Computed values

formula, case, method, remark, "adsorption energy of the reactant in the initial state, negative when bound [eV]", reaction energy from the separated reactants to the separated products [eV], "energy of reaction from the isolated reactants to the adsorbed products, without desorption [eV]", desorption energy of the volatile product [eV]
H-terminated Si(111) with one H per top-layer Si atom, "etch step (*Si)3SiH + HCl(g) → (*Si)3SiCl + H2(g) (HCl replacing H), periodic surface cell, 1.15 nm² in area", ωB97M-V//r²SCAN+rVV10, not checked against measurements, -0.12, -0.84, -0.88, 0.04